TaNbSn(100) surface [I4mm, #107], 12.3-Å-thick slab / PBEsol / average DOS within approximately ±0.2 eV of the Fermi level: 0.681 states/eV per atom